Calculations on Hg3Mg3S4Te2 (#156) with MACE-MPA-0 (machine-learned potential) yield a shear modulus (Hill average) of 13.28 GPa, a Young's modulus (Hill average) of 36.16 GPa, an elastic constant C11 of 63.17 GPa, an elastic constant C12 of 35.94 GPa, an elastic constant C13 of 32.85 GPa and an elastic constant C33 of 60.82 GPa. Calculations on Al2Ga3As5 (#119) (-1.5% axial strain in the [100] direction) with DFT-PBEsol yield a volume of 23 Å³ per atom. With DFT-PBEsol, we obtain for In2NiPd9 (#123) a lattice constant a of 3.926 Å, a lattice constant c of 11.63 Å, a density of 11.54 g/cm³ and a mean distance to the nearest neighbour of 2.722 Å. With WC, we obtain for VNi3 (P63/mmc) (on the lattice of NbNi3) a density of states within about 0.2 eV of the Fermi level of 0.925 states/eV per atom. Calculations on PbIn2C (#194) with DFT (LDA) yield a calculated band gap of 0.0 eV. Calculations on CoSr2H5 (#107) (using the Sr2IrH5 cell parameters) with DFT-r2SCAN yield an elastic constant C33 of 82.03 GPa, an elastic constant C44 of 21.26 GPa, a Poisson's ratio (Hill average) of 0.180, a longitudinal speed of sound in a polycrystal of 4.410 km/s, a transverse speed of sound in a polycrystal of 2.753 km/s and an elastic Debye temperature of 375.5 K. With SCC-DFTB+LJ (tight binding), we obtain for C14H8S2 (#14) (P = 2 GPa) a hole mass (harmonic mean over directions) of 4.451 m_e. Calculations on GaZn2Y (#63) with PET-OMAD-S (machine-learned potential) yield a bulk modulus of 79 GPa.